Computed values

* ThSi2-type YSi2 (I41/amd): r2SCAN+SOC mean density of states in a window of roughly ±0.4 eV centred on EF 0.412 states/eV per atom
* Ni2Cu13 (P-1), (010) facet, slab thickness = 10.7 Å: hybrid DFT (HSE06) calculated energy band gap 0.00 eV
* CsFe2S3 (C2/m), neutral missing Cs atom, 24-atom host supercell, chemical potentials taken from the elemental phases: DFT (PBEsol) E_form 2.96 eV
* VSe2N3Cl2 (P-1): rev-vdW-DF2 (remark: doubtful) electron effective mass m* 2.93 mₑ
* Tl5Br4I (C2/m), (100) surface, 13.5 Å film: hybrid DFT (HSE06) calculated energy band gap 3.22 eV
* SrPdAs (P63/mmc): hybrid DFT (HSE06) (remark: doubtful) mean density of states in a window of roughly ±0.4 eV centred on EF 0.339 states/eV per atom
* ordered AlAs0.5P0.5 (P4/mmm): rSCAN average volume per atom 17.0 Å³ per atom
* Y3GeTe2 (P-3m1): HSE12 mean density of states in a window of roughly ±0.4 eV centred on EF 0.266 states/eV per atom
* Cu8GaAl2 (P-1): DFT (LDA) calculated energy band gap 0.00 eV
* TaWCN (P-6m2): DFT (PBEsol) mean density of states in a window of roughly ±0.4 eV centred on EF 0.200 states/eV per atom
* Fe5Ni6Ge (Immm), (001) facet, slab thickness = 5.2 Å: DFT (PBEsol) (remark: doubtful) DOS spin polarization near EF -59.26 %
* CaPt2B2C (I4/mmm), neutral Pt-on-B antisite, 30-atom cell: hybrid DFT (HSE06) mean density of states in a window of roughly ±0.4 eV centred on EF 0.204 states/eV per atom
* MgMn2SnO6 (R3): DFT (r2SCAN) largest single-site spin moment (m_max) 4.086 Bohr magnetons
* Fr4OCl2 (I4/mmm), (100) facet, slab thickness = 11.6 Å: DFT (r2SCAN) E_vac − E_VBM 2.08 eV
* A15 Mo3Pt (Pm-3n), Zn on the Mo site, sublattice concentration 1/24: HISS mean density of states in a window of roughly ±0.4 eV centred on EF 0.656 states/eV per atom
* Au3AgCu2 (P4/mmm): BEEF-vdW (remark: doubtful: it includes the strain energy of another functional's geometry) E_f -0.02 eV atom⁻¹